First-principles data

GGA-PBEsol gives cubic TiHfBr₆ (Fm3̄m) (remark: not the ground state) a ΔH_f of -1.28 eV atom⁻¹.